| crystal | space group | case | measured | method | result |
|---|---|---|---|---|---|
| Ca2Pb3O8 | C2/m | at 15 GPa | - | r2SCAN | unit-cell parameter a 11.01 angstrom; b lattice parameter 6.433 angstrom; lattice constant c 5.370 angstrom; volumetric mass density 7.797 g/cm^3; average nearest-neighbour interatomic distance 2.137 angstrom |
| InAl2P2As | I-4m2 | (110) in-plane biaxial strain of -3% | - | r2SCAN | unit-cell parameter a 4.013 angstrom; lattice constant c 16.55 angstrom; volumetric mass density 3.815 g/cm^3; average nearest-neighbour interatomic distance 2.401 angstrom; min. As–1NN distance 2.431 angstrom; longest As–neighbour distance in the first coordination sphere 2.431 angstrom |
| HgTe | P3_221 | (11-20) in-plane biaxial strain of +2% | unstrained HgTe (F-43m): density = 8.08 g/cm³ (single crystal, 298 K) | HSE06 | unit-cell parameter a 4.778 angstrom; lattice constant c 10.54 angstrom; volumetric mass density 7.916 g/cm^3; average nearest-neighbour interatomic distance 2.687 angstrom; min. Hg–1NN distance 2.686 angstrom; longest Hg–neighbour distance in the first coordination sphere 2.688 angstrom |
| BeCdSe2 | Cm | -1.5% biaxial strain in the (010) plane | - | r2SCAN | unit-cell parameter a 12.87 angstrom; b lattice parameter 3.964 angstrom; lattice constant c 6.953 angstrom; volumetric mass density 5.291 g/cm^3; average nearest-neighbour interatomic distance 2.324 angstrom; min. Cd–1NN distance 2.609 angstrom |